First-principles data

When the Au$_\text{Zn}$ defect (12-fold site) in SrZn$_{13}$ (Fm-3c, #226) (1 out of 26) is calculated with GGA-PBEsol, the density of electronic states g(E) within roughly 0.4 eV on either side of the Fermi level is 0.160 states/eV per atom. We ran vdW-DF-C09 on Ni$_3$Ga$_4$(001) surface (C2/m, #12) (9.3 Å thick film) and found that its density of electronic states g(E) within roughly 0.2 eV on either side of the Fermi level is 0.528 states/eV per atom.